{"compound": "orthorhombic PdRuFe4", "space_group": "#67", "system": "2 + 2 superlattice", "method": "PBE", "mean distance from Pd to its 14 nearest neighbours [Å]": 2.783}